compound; space group; functional; elastic constant C44 [GPa]; Poisson's ratio (Hill average); longitudinal speed of sound in a polycrystal [km/s]; transverse speed of sound in a polycrystal [km/s]; elastic Debye temperature [K]
Ru4ZnGa5; P4/mmm; PET-MAD-S 1.6 (machine-learned potential); 68.00; 0.300; 5.143; 2.747; 381.4
Ta2FeSi2; P4/mbm; DFT (r2SCAN); 136.9; 0.264; 6.003; 3.401; 466.2